DFT results

Task: estimate the PBEsol+DMFT result for Ti5C3P2 (R-3m).
Answer: largest local d moment surviving at long times in the paramagnet 0.099 μB, largest instantaneous d-shell moment m_inst 1.544 μB and quasiparticle mass enhancement 1.091

Task: estimate the PBEsol+DMFT result for TiW2Al5 intermetallic (P4/mmm).
Answer: largest local d moment surviving at long times in the paramagnet 0.159 μB, largest instantaneous d-shell moment m_inst 1.581 μB and quasiparticle mass enhancement 1.058